DFT results

Formula	Symmetry	Case	Theory	Remark	Result
Mg2SeI2	-	Sb substituting for Se in a sheet, 1 in 7	vdW-DF2	-	net spin magnetization integrated over the cell 1 μB; largest local spin magnetic moment μ_spin 0.251 μB
Mg4Zn4S7Se	Pm	neutral Zn vacancy (site 4 of 4), 32-atom cell	SCAN+rVV10	-	net spin magnetization integrated over the cell 1.998 μB; largest local spin magnetic moment μ_spin 0.457 μB
ThS2	Fm-3m	neutral Th vacancy, 48-atom cell	PBEsol	doubtful: the moment doesn't fit the electron count, so bands are partly filled on this k-mesh	net spin magnetization integrated over the cell 3.281 μB; largest local spin magnetic moment μ_spin 0.267 μB
inverse spinel nickel ferrite	Imma, no. 74	Co replacing Ni, substitution level 1/4	r2SCAN	-	net spin magnetization integrated over the cell 45 μB; largest local spin magnetic moment μ_spin 4.004 μB
CuAu-ordered CuInS2	P-4m2	Au substituting for In, 1 in 8	r²SCAN+D3(BJ)-ATM	doubtful: the moment doesn't fit the electron count, so bands are partly filled on this k-mesh	net spin magnetization integrated over the cell 0.889 μB; largest local spin magnetic moment μ_spin 0.096 μB
nickel gold carbide Ni₃AuC	Pm3̄m, no. 221	Ga replacing Au, substitution level 1/8	r2SCAN	doubtful	net spin magnetization integrated over the cell 3.501 μB
Al4 As3 P1	I4̄2m, no. 121	neutral Al-on-As antisite (site 2 of 2), supercell of 64 atoms	r2SCAN	-	net spin magnetization integrated over the cell 2 μB; largest local spin magnetic moment μ_spin 0.358 μB
MgTe	F-43m	Ag substituting for Mg, 1 in 27	PBEsol	doubtful	net spin magnetization integrated over the cell 0.221 μB; largest local spin magnetic moment μ_spin 0.026 μB